First-principles data

## Ti2HfCN2 (Imm2, #44), (0 1 0)-oriented surface, slab thickness = 4.3 Å
PET-MAD-S 1.6 (machine-learned potential) results
surface formation energy: 1.8 J m⁻²

## AlCu (Pmmn, #59)
DFT (PBE) results
near-Fermi-level density of states (DOS, window half-width ≈ 0.2 eV): 0.255 states/eV per atom
mean carrier speed at the Fermi energy: 8.449 10⁵ m/s

## Ni2SbPS6 (P31m, #157), isolated sheet, thickness 1 layer
rev-vdW-DF2 results
cleavage energy Ecl: 0.4 J m⁻²

## orthorhombic MgSiN2 (Pna21), (100) surface, 7.9 Å film
DFT (PBEsol) results
electron affinity χ: 2.7 eV